ωB97X-D3(BJ) predicts that gaseous RuH(PF3)4⁻ (singlet, anion of: hydridotetrakis(trifluorophosphine)ruthenium) has a largest P-Ru-P angle of 118 degrees.

ωB97X-D3(BJ) gives gaseous RuH(PF3)3 (name: hydridotris(trifluorophosphine)ruthenium) a largest P-Ru-P angle of 102 degrees.